Calculated properties

compound	space group	case	functional	remark	result
La4Rh2Cu3Au	Cm	+2% biaxial strain in the (001) plane	DFT-PBEsol	-	electronic DOS in a window of about ±0.2 eV centered on the Fermi energy 0.633 states/eV per atom; E(ε) − E(0) 4.043 meV/atom; average in-plane stress (tensile positive) 1.505 GPa
HfNi$_{2}$As$_{2}$	I4/mmm	-	DFT-r2SCAN	-	electronic DOS in a window of about ±0.2 eV centered on the Fermi energy 0.503 states/eV per atom
Rh$_{3}$AgCu$_{2}$Al$_{2}$	Pmmm	-	DFT-HSE06	-	electronic DOS in a window of about ±0.2 eV centered on the Fermi energy 0.221 states/eV per atom; shear modulus (VRH average) 79.57 GPa; Hill-averaged Young's modulus 207.7 GPa; Poisson's ratio from the Hill-averaged bulk and shear moduli 0.305; speed of sound (longitudinal, polycrystalline) 5.542 km/s; transverse acoustic velocity v$_{T}$ in polycrystalline form 2.934 km/s
Ag$_{9}$Li	Pmmm	-	HISS	-	electronic DOS in a window of about ±0.2 eV centered on the Fermi energy 0.231 states/eV per atom
IrNi$_{2}$Si$_{6}$	I4/mmm	-	WC	-	electronic DOS in a window of about ±0.2 eV centered on the Fermi energy 0.169 states/eV per atom
Zr$_{3}$NbIn$_{2}$C$_{2}$	P3m1	-	LAK	-	electronic DOS in a window of about ±0.2 eV centered on the Fermi energy 0.334 states/eV per atom
VPt$_{3}$Zn$_{2}$	P4/mmm	-1.6% biaxial strain in the (001) plane	OFR2	-	electronic DOS in a window of about ±0.2 eV centered on the Fermi energy 0.500 states/eV per atom
Cr$_{2}$PdTe$_{6}$	P$\bar{3}$1m	-	DFT-PBEsol	-	electronic DOS in a window of about ±0.2 eV centered on the Fermi energy 0.428 states/eV per atom; spin polarization near E$_{F}$ 35.86 %; highest spin magnetic moment among all atomic sites 2.655 μ_B; magnetocrystalline anisotropy K per atom (K > 0 for an easy axis) 0.041 meV/atom; magnetocrystalline anisotropy energy density (positive for an easy axis) 0.270 MJ/m³; orbital contribution to the magnetic moment of the most magnetic element 0.014 μ_B
TiSiP	P4/nmm	-	GAM	-	electronic DOS in a window of about ±0.2 eV centered on the Fermi energy 0.362 states/eV per atom
Rb$_{2}$HgF$_{6}$	Fm$\bar{3}$m	+1.6% uniaxial strain along [001]	DFT (LDA)	doubtful: the average over energy may be far from the value at the Fermi level itself, and can even change the other way	electronic DOS in a window of about ±0.2 eV centered on the Fermi energy 0.940 states/eV per atom
PtNi$_{7}$	P$\bar{6}$m2	-	DFT-PBEsol	-	electronic DOS in a window of about ±0.2 eV centered on the Fermi energy 1.901 states/eV per atom; spin polarization near E$_{F}$ -79.66 %; highest spin magnetic moment among all atomic sites 0.702 μ_B; magnetocrystalline anisotropy K per atom (K > 0 for an easy axis) -0.037 meV/atom; magnetocrystalline anisotropy energy density (positive for an easy axis) -0.537 MJ/m³; orbital contribution to the magnetic moment of the most magnetic element 0.038 μ_B
MnRu$_{2}$PdCo$_{2}$	P4mm	-	DFT-PBEsol	not the ground state	electronic DOS in a window of about ±0.2 eV centered on the Fermi energy 1.350 states/eV per atom; spin polarization near E$_{F}$ -4.89 %; highest spin magnetic moment among all atomic sites 2.743 μ_B; magnetocrystalline anisotropy K per atom (K > 0 for an easy axis) -0.010 meV/atom; magnetocrystalline anisotropy energy density (positive for an easy axis) -0.125 MJ/m³; orbital contribution to the magnetic moment of the most magnetic element 0.017 μ_B
Sc3N	R-3c	-	vdW-DF3-opt2	-	electronic DOS in a window of about ±0.2 eV centered on the Fermi energy 1.342 states/eV per atom
LaY$_{4}$In$_{5}$	P4/mmm	-	WC	-	electronic DOS in a window of about ±0.2 eV centered on the Fermi energy 0.561 states/eV per atom
MoPd7	I4/mmm	-	DFT-PBEsol	-	electronic DOS in a window of about ±0.2 eV centered on the Fermi energy 0.928 states/eV per atom; shear modulus (VRH average) 85.00 GPa; Hill-averaged Young's modulus 225.7 GPa; elastic modulus C$_{11}$ 297.1 GPa; elastic modulus C$_{12}$ 177.8 GPa; elastic modulus C$_{13}$ 180.6 GPa
V$_{3}$CrN$_{4}$	R$\bar{3}$m	-	DFT-PBEsol	doubtful	electronic DOS in a window of about ±0.2 eV centered on the Fermi energy 0.759 states/eV per atom; highest spin magnetic moment among all atomic sites 2.058 μ_B